Computed values

The (0001) surface of YAuSi (space group P63/mmc) was studied in r2SCAN, where its surface energy equals 1.54 J/m². Within r2SCAN+rVV10, Tl3ErBr6 (space group C2, #5) is found to have a depth of the self-trapped hole's level of 1.40 eV and a hole self-trapping energy of 0.52 eV. Within r2SCAN, La3CuHfS7 (space group P63) is found to have a calculated band gap of 0.00 eV. Within r2SCAN+rVV10, LaCuC (space group C2/m, #12) is found to have a density of 6.38 g/cm³, an energy above competing phases of 28 meV/atom, a cohesive energy of 5.58 eV/atom and a states at Fermi level of 0.56 per eV per atom.